First-principles data

PET-OMAD-S (machine-learned potential) run on Zr2WHf2C5 [R-3m] finished: volume per atom = 12 A^3/atom
DFT-PBEsol run on Cd4CuO5 [R3m], at 8 GPa finished: volume per atom = 14 A^3/atom
DFT (LDA) run on C4F6 [R-3m], at 4.5 GPa finished: volume per atom = 10 A^3/atom
LAK run on Ru3Ni [Pmm2], +1.5% biaxial strain in the (001) plane finished: volume per atom = 14 A^3/atom
rVV10 run on O1-NiO2 [P-3m1], -3% uniaxial strain along [0001] (remark: doubtful: it relaxed to a cell whose proportions differ from the given one's by over 8%) finished: volume per atom = 10 A^3/atom
DFT-PBEsol run on Co8Hf [I4/mmm, No. 139], non-spin-polarized finished: volume per atom = 11 A^3/atom
MACE-MPA-0 (machine-learned potential) run on Au3CuRe [C2/c, No. 15] finished: volume per atom = 16 A^3/atom
DFT-PBEsol run on Co3Hf [Pm-3m, No. 221] finished: volume per atom = 12 A^3/atom
DFT (r2SCAN) run on Pb2SeTe4Zn3 [I4mm, No. 107] finished: volume per atom = 28 A^3/atom
DFT-PBEsol run on InIr7 [Fm-3m, No. 225] finished: volume per atom = 15 A^3/atom
MACE-MPA-0 (machine-learned potential) run on O5SnW [C2, No. 5] finished: volume per atom = 12 A^3/atom
SevenNet-l3i5 (machine-learned potential) run on Cs3F6Sb [R3, No. 146] finished: volume per atom = 25 A^3/atom
DFT (r2SCAN) run on Ag3Ba2Ga3SrY3 [Imm2, No. 44] finished: volume per atom = 27 A^3/atom
MACE-MPA-0+D3(BJ) (machine-learned potential) run on Mg2O4Sn [C2/m, No. 12] finished: volume per atom = 11 A^3/atom
rev-vdW-DF2 run on SSc2 [P-3m1, No. 164] finished: volume per atom = 20 A^3/atom
DFT-PBEsol run on BiCuIn8Ni2 [P422, No. 89] finished: volume per atom = 21 A^3/atom